Calculated properties

orthorhombic strontium bismuth tantalate (Cmc2$_{1}$) by DFT (r2SCAN) => electron DOS mass m$_{de}$ 1.2 m_0, effective density of states at the conduction band edge at 300 K 3.3e+19 cm^-3, energy distance from the lowest conduction band to the next 0.07 eV, effective mass of a hole (m*$_{h}$) 3.9 m_0, hole density-of-states effective mass 9.1 m_0, effective valence band density of states (300 K) 6.9e+20 cm^-3
Ba3Ca2Bi4 (C2/m) by r²SCAN+rVV10 => average QTAIM charge of Ba 1.27 e, average QTAIM charge of Ca 1.34 e, average QTAIM charge of Bi -1.62 e
CuGaMgRh (Pmmm) by DFT (r2SCAN) => principal component of the electric field gradient at the magnesium site 1.19 ×10²¹ V/m², EFG asymmetry parameter η at the Mg site 0.07, Mg quadrupolar coupling constant C$_{Q}$ (absolute value) 5.72 MHz, position of the highest-frequency peak in the magnesium NQR spectrum 1.71 MHz, principal component of the electric field gradient at the rhodium site 1.05 ×10²¹ V/m², EFG asymmetry parameter η at the Rh site 0.16
GaMg$_{14}$Si (Amm2) by DFT (r2SCAN) => CIE L* 94, redness (a*) 0.00, b* (CIELAB color) 0.00, C*$_{ab}$ 0.00
Ba$_{5}$In$_{5}$Sn (P-6m2) by DFT (r2SCAN) => unscreened intraband plasma energy 1.93 eV, unscreened plasma energy (minimum over polarisation directions) 1.67 eV, lowest-energy plasmon 9.60 eV, Q$_{LSP}$ (−ε′/ε″) at 633 nm 0.04, solar absorptance α$_{s}$ (opaque) 47 %, visible transmittance T$_{vis}$ at a film thickness of 10 nm 27 %
EuLa$_{2}$S$_{4}$ (I-42d) by DFT (r2SCAN) => magnetic moment on the europium atom 6.79 μB
pentahydroborite (CaB$_{2}$O(OH)$_{6}$·2H$_{2}$O) by r²SCAN+rVV10 => H 1s orbital occupancy per atom 0.4, mean energy of the filled hydrogen 1s states measured from the valence band edge -6.33 eV, B 2p orbital occupancy per atom 1.1, mean energy of the filled boron 2p states measured from the valence band edge -5.14 eV, O 2p orbital occupancy per atom 5.0, mean energy of the filled oxygen 2p states measured from the valence band edge -3.08 eV
Zr2PN (P63/mmc) by DFT (r2SCAN) => average interband ε₂ between 800 and 2500 nm 39
CaLa2Cu2Al7 (R-3m) by DFT (r2SCAN) => N_3d(E$_{F}$) of Ca in states/(eV·Ca atom) 0.31, N_5d(E$_{F}$) of La in states/(eV·La atom) 0.76, N_4f(E$_{F}$) of La in states/(eV·La atom) 0.082, N_3d(E$_{F}$) of Cu in states/(eV·Cu atom) 0.067, N_3p(E$_{F}$) of Al in states/(eV·Al atom) 0.29
Ga$_{3}$La$_{2}$Sn$_{3}$ (Pmmm) by DFT (r2SCAN) => bare plasma frequency ω$_{pl}$ 5.40 eV, RMS Fermi velocity 7.92 ×10⁵ m/s, electrical resistivity times electron MFP 14.5 ×10⁻¹⁶ Ω m², ω$_{p}$,min 4.41 eV, largest intraband plasma frequency 5.99 eV, electrical resistivity times electron mean free path (ρ·λ) for transport along the best axis 12.4 ×10⁻¹⁶ Ω m²
K2ThBr8 (C2/m) by r²SCAN+rVV10 => E above hull 70 meV atom⁻¹, atomisation energy per atom 3.40 eV atom⁻¹, mass per unit volume 3.70 g/cm3, formation energy per atom including spin-orbit coupling -1.572 eV atom⁻¹
Al$_{3}$IrNi$_{2}$Sc$_{3}$ (P-62m) by DFT (r2SCAN) => principal component of the electric field gradient at the scandium site 0.81 ×10²¹ V/m², EFG asymmetry parameter η at the Sc site 0.85, Sc quadrupolar coupling constant C$_{Q}$ (absolute value) 4.31 MHz, position of the highest-frequency peak in the scandium NQR spectrum 0.852 MHz, principal component of the electric field gradient at the nickel site 2.80 ×10²¹ V/m², EFG asymmetry parameter η at the Ni site 0.00
AlGa$_{2}$Zn$_{3}$ (P6$_{3}$/mmc) by DFT (r2SCAN) => density of states at the Fermi level 0.33 per eV per atom
AuIn$_{2}$Na$_{3}$ (Fd-3m) by DFT (r2SCAN) => optical absorption per unit volume of a small spherical particle in water between 400 and 700 nm 22 μm²/μm³, optical absorption per unit volume of a small spherical particle in water between 700 and 1350 nm 5.5 μm²/μm³
C$_{8}$H$_{9}$BrOS (P-1) by r²SCAN+rVV10 => effective mass of holes in the [1−10] direction 0.87 m_0
CsO$_{5}$Sr$_{2}$U (Immm) by r²SCAN+U => O 2p orbital occupancy per atom 5.0, mean energy of the filled oxygen 2p states measured from the valence band edge -2.72 eV